compound; space group; case; method; remark; energy relative to the Pmma structure [meV/atom]
2H-silicon carbide; -; started as wurtzite; DFT-PBE; -; -771.8
zinc blende SiGe; F4̄3m, No. 216; -; AM05; doubtful: it includes the strain energy of another functional's geometry; 4.62
SiSn; P6₃mc, No. 186; -; DFT-PBE; doubtful: it includes the strain energy of another functional's geometry; -0.660